Calculated properties

Compound; Symmetry; System; Functional; Result
Ag2Cu3O6; P-1; -; HSE06 hybrid DFT; "largest site-resolved magnetic moment 0.67 Bohr magnetons; spontaneous magnetization 0.08 T"
Mn13O16(PO4)2; I2_12_12_1; -; r2SCAN+U; magnetization M 1.36 μ_B/atom
Ge3MoO8; C2/m; -; r2SCAN meta-GGA; magnetization M 0.00 μ_B/atom
ScAs3S6; C2/m; -; r2SCAN+rVV10; calculated band gap E_g 0.74 eV
4H-BaMnO3; -; -; r2SCAN+U; bulk elastic modulus 132 GPa
Y2IrSe5; Cm; -; r2SCAN+rVV10; magnetization M 0.00 μ_B/atom
LiMnPo2; Pnnm; -; r2SCAN meta-GGA; magnetization M 1.00 μ_B/atom
GeTaS4; P2/m; -; r2SCAN+rVV10; calculated band gap E_g 0.00 eV
Ta2Te5; C2/m; -; r2SCAN+rVV10; "density 8.45 g cm⁻³; ΔE vs. competing phases 21 meV/atom; atomization energy per atom 4.53 eV/atom; total density of states (TDOS) at E_F 0.12 per eV per atom"
In2Ge2Te5; P1; -; r2SCAN+rVV10; E_f -0.24 eV/atom
Ge3As2Se3; P2; -; r2SCAN+rVV10; "density 4.74 g cm⁻³; ΔE vs. competing phases 46 meV/atom; atomization energy per atom 3.47 eV/atom"
Ba3ScRhBi4; Cm; -; r2SCAN meta-GGA; "density 7.31 g cm⁻³; ΔE vs. competing phases 62 meV/atom; total density of states (TDOS) at E_F 0.29 per eV per atom"
YMgFe2; P4/nmm; -; r2SCAN meta-GGA; volume per atom 20.0 A^3/atom
Ti15FeC15N; R-3m; -; r2SCAN meta-GGA; magnetization M 0.00 μ_B/atom
(211) Heusler ScAu2In surface; -; -; r2SCAN meta-GGA; work function φ 4.05 eV
Cd4TlBiAs4; P2/m; (201) surface; r2SCAN+rVV10; ionization potential (IP) 4.36 eV